DFT (r2SCAN) gives tetragonal AlGaSb2 in P-4m2, tetragonal a ρ of 4.84 g/cm^3, an E_compound − E_competing phases of 3 meV/atom and an atomisation energy per atom of 3.13 eV/atom.
DFT (r2SCAN) gives monoclinic In2MgCu2S5 in Cm, monoclinic a ρ of 4.18 g/cm^3, an E_compound − E_competing phases of 23 meV/atom and an atomisation energy per atom of 3.72 eV/atom.
DFT (r2SCAN) predicts that hexagonal Al2CoZr6 in P-62m, hexagonal has a ρ of 6.04 g/cm^3, an E_compound − E_competing phases of 9 meV/atom, an atomisation energy per atom of 5.45 eV/atom and a total density of states (TDOS) at EF of 1.00 per eV per atom. When it is measured, the density is 6.08 g/cm³ (β1-K2UF6 type, X-ray density, X-ray powder diffraction).
r2SCAN+rVV10 gives KLaTe2 in R-3m a ρ of 4.69 g/cm^3, an E_compound − E_competing phases of -90 meV/atom and an atomisation energy per atom of 4.28 eV/atom.